Computed values

1. amorphous Si3N4 with 4.3 F and 4.3 NH per nm², Br atom (no bond to the surface; accepting 2 H bonds from N) of reacted HBr (split into Br (with no bond to the surface) and H (on N)), coverage 0.86 per nm²: r2SCAN on r2SCAN+rVV10 geometries (remark: one small patch, and a learned potential made the glass; the surface is metastable, as it has a lower form; other products may be lower) Br Bader charge (ground state) -0.71 e, Bader charge on core-ionised Br, counting the hole's positive charge 0.08 e, increase in the adsorbate's Bader electron population with the core hole (an overestimate of the charge transfer) 0.21
2. Ni segregated to the coincidence interface between Mo(110) and N-terminated wurtzite AlN(000-1), A = 0.84 nm² per solute, coincidence lattice of 6:5 surface meshes, azimuthal rotation 19.5°, AlN strained by 1.4% and -0.6%: DFT (PBEsol) (remark: the same calculation in r2SCAN missed its lab check; an idealized interface, with no sites tried inside the AlN; includes a transfer of charge that parted faces wouldn't have) Rice-Wang change in work of separation per solute atom, solute on the AlN fracture surface (negative if embrittling) -0.74 eV
3. the reaction CoCp(CO)* → Co(Cp)* + CO* on Co(0001): rev-vdW-DF2 breaking Co-C bond distance at the TS 2.51 angstrom, modulus of the imaginary harmonic frequency of the transition structure on a rigid slab 103 cm^-1, Q_ads^TS (Bader, net) -0.19 e, zero-point vibrational energy correction to the forward reaction barrier 0.00 eV
4. α-cristobalite SiO2(101) with 4.9 Si-CH3 per nm², etch step (*O)3Si(CH3) + HF(g) + HF(g) → (*O)3SiF + CH4(g) + HF(g) (HF replacing CH3, with a second HF as the proton's relay), 1.63 nm² slab model: r2SCAN+rVV10 highest occupied energy level of the slab relative to vacuum after the reaction step and removal of any gaseous product -7.53 eV, E_LUMO of the reacted slab (E_vac = 0, any gas product removed) -0.75 eV, outward surface dipole change per cell from before to after the step, with any gas-phase product removed -0.20 e Å